orthorhombic HfGeO4 (Cmmm) was studied in SCAN, where its ΔEf equals -2.8 eV atom⁻¹.